{"formula": "PbHg2ZnTe3S", "sg": "Pmm2", "xc": "DFT (r2SCAN)", "formation energy [eV per atom]": -0.31}
{"formula": "TiZrSe2Te2", "sg": "P3m1", "xc": "hybrid DFT (HSE06)", "remark": "doubtful: it includes the strain energy of another functional's geometry", "formation energy [eV per atom]": -1.17}
{"formula": "Zn3MnSe4", "sg": "P-43m", "xc": "hybrid DFT (HSE06)", "formation energy [eV per atom]": -0.79}
{"formula": "Zn4S3Te", "sg": "Amm2", "xc": "hybrid DFT (HSE06)", "formation energy [eV per atom]": -0.80}
{"formula": "InAl3Sb3As", "sg": "P3m1", "xc": "DFT-PBEsol", "formation energy [eV per atom]": -0.13}
{"formula": "AuNaCs3I2Cl", "sg": "Pm", "xc": "DFT-PBEsol", "formation energy [eV per atom]": -1.27}
{"formula": "Ra3BaF8", "sg": "Pm-3m", "xc": "hybrid DFT (HSE06)", "formation energy [eV per atom]": -3.94}
{"formula": "HgMn2Mg3Te6", "sg": "P3m1", "xc": "hybrid DFT (HSE06)", "remark": "not the ground state", "formation energy [eV per atom]": -0.81}
{"formula": "TiVS2Se2", "sg": "P-3m1", "xc": "r2SCAN+D3(BJ)", "formation energy [eV per atom]": -1.21}
{"formula": "HgMn4SeTe4", "sg": "I-4", "xc": "DFT (r2SCAN)", "remark": "not the ground state", "formation energy [eV per atom]": -0.55}
{"formula": "HgCd2Mg2SeTe4", "sg": "Cm", "xc": "hybrid DFT (HSE06)", "formation energy [eV per atom]": -0.73}
{"formula": "AgNiSc2", "sg": "P4/mmm", "xc": "BEEF-vdW", "formation energy [eV per atom]": -0.38}